Simulation summary

When a sheet of ordered In2Te2.5S0.5 is calculated with PET-OMAD-S (machine-learned potential) (remark: doubtful: the cell and its end members may not have kept one structure), the energy of mixing from In2S3 and In2Te3 as such sheets is 45.94 meV/atom.